Computed values

Calculations on MnNi2SnN (P4/mmm) with HSEsol (remark: doubtful: the cell and its end members may not have kept one structure) yield a Mn3SnN–Ni3SnN mixing energy (Pm-3m endmembers as reference) of -26.12 meV/atom.